Simulation summary

DFT (r2SCAN) predicts that alpha-manganese(II) telluride (non-spin-polarized) (remark: doubtful: it includes the strain energy of another functional's geometry) has an energy relative to the ferromagnetic start of 1464 meV per Mn atom.